Zr3FeAl3Si2 (P-62m) was studied in HSE, where its density of states within about 0.2 eV of the Fermi level equals 0.436 states/eV per atom. Within r²SCAN+SOC, the (100) surface of Cu3Sn (I4/mmm) (7.7 Å film) (remark: doubtful) is found to have a density of states within about 0.2 eV of the Fermi level of 0.411 states/eV per atom. The (1 1 1) surface of Y2Ni6B (Fm-3m) (13.4 Å film) was studied in HSE (remark: doubtful: the average over energy may be far from the value at the Fermi level itself, and can even change the other way), where its density of states within about 0.2 eV of the Fermi level equals 0.403 states/eV per atom. Within LDA, the (1 1 1) surface of L12 USn3 (7.9 Å film) (remark: not the ground state; doubtful) is found to have a density of states within about 0.2 eV of the Fermi level of 2.509 states/eV per atom. Within r²SCAN, the (1 0 0) surface of MnNi5 (Cmmm) (7.0 Å film) is found to have a density of states within about 0.2 eV of the Fermi level of 0.877 states/eV per atom and a largest spin moment on one atom of 4.089 μB. Within GGA-PBEsol, the (0 1 0) surface of BaPtZn3 (Cmc21) (18.0 Å film) is found to have a density of states within about 0.2 eV of the Fermi level of 0.490 states/eV per atom. Within GGA-PBEsol, CoPt2Al4 (R-3m) is found to have a density of states within about 0.2 eV of the Fermi level of 0.184 states/eV per atom, a shear modulus (Hill average) of 85.20 GPa, a Young's modulus (Hill average) of 219.1 GPa, an elastic constant C11 of 290.9 GPa, an elastic constant C12 of 117.8 GPa and an elastic constant C13 of 109.1 GPa. The (100) surface of U2Co2Al (P4/mbm) (10.5 Å film) was studied in LDA, where its density of states within about 0.2 eV of the Fermi level equals 2.015 states/eV per atom, its spin polarisation near the Fermi level equals 40.27 % and its largest spin moment on one atom equals 1.795 μB. Within r²SCAN+SOC, the (0 1 0) surface of Pd3Au2Al (Cmmm) (6.2 Å film) is found to have a density of states within about 0.2 eV of the Fermi level of 0.306 states/eV per atom. Ba2SnBi2 (Immm) was studied in mBEEF, where its density of states within about 0.2 eV of the Fermi level equals 0.480 states/eV per atom. The (1 1 0) surface of Sc2RuZn2 (I4/mmm) (4.5 Å film) was studied in BEEF-vdW (remark: doubtful), where its density of states within about 0.2 eV of the Fermi level equals 0.739 states/eV per atom. Within r²SCAN, the (100) surface of PtPd2Ag6 (C2/m) (4.2 Å film) (remark: doubtful) is found to have a density of states within about 0.2 eV of the Fermi level of 0.412 states/eV per atom. The (1 1 0) surface of Ra2Sn (Fm-3m) (9.0 Å film) was studied in GGA-PBEsol (remark: doubtful), where its density of states within about 0.2 eV of the Fermi level equals 0.565 states/eV per atom. Within HSE, the (1 0 0) surface of Ti2Mo2N3 (I4/mmm) (4.2 Å film) is found to have a density of states within about 0.2 eV of the Fermi level of 0.437 states/eV per atom. The (0 1 0) surface of Ni5Si (Cmmm) (20.4 Å film) was studied in GGA-PBEsol, where its density of states within about 0.2 eV of the Fermi level equals 1.180 states/eV per atom, its spin polarisation near the Fermi level equals -22.76 % and its largest spin moment on one atom equals 0.238 μB. Within HISS, Ba4Sr2Ca3 (C2/m) is found to have a density of states within about 0.2 eV of the Fermi level of 1.322 states/eV per atom. The (1 1 0) surface of AgTeF6 (Fm-3m) (9.1 Å film) was studied in TM, where its density of states within about 0.2 eV of the Fermi level equals 0.192 states/eV per atom. Within r²SCAN, the (0 0 1) surface of NiSb2 (Pa-3) (12.4 Å film) is found to have a density of states within about 0.2 eV of the Fermi level of 0.361 states/eV per atom. The (1 0 1) surface of Sc5Zn4Al (P4/mmm) (9.7 Å film) was studied in GGA-PBEsol, where its density of states within about 0.2 eV of the Fermi level equals 1.090 states/eV per atom. The (11-20) surface of RuRh2 (P-3m1) (5.3 Å film) was studied in MS-PBEl (remark: doubtful), where its density of states within about 0.2 eV of the Fermi level equals 1.662 states/eV per atom. Within r²SCAN, the (0 1 0) surface of Ag3InSn2 (Cmcm) (4.3 Å film) is found to have a density of states within about 0.2 eV of the Fermi level of 0.429 states/eV per atom. Within HSE, the (11-20) surface of Pd6AuIn8 (R-3) (7.8 Å film) is found to have a density of states within about 0.2 eV of the Fermi level of 0.347 states/eV per atom. Within GGA-PBEsol, the (100) surface of BaCuSi (P4/nmm) (6.2 Å film) is found to have a density of states within about 0.2 eV of the Fermi level of 0.604 states/eV per atom. The (0 0 1) surface of YScPd (Pnma) (4.2 Å film) was studied in WC, where its density of states within about 0.2 eV of the Fermi level equals 0.735 states/eV per atom.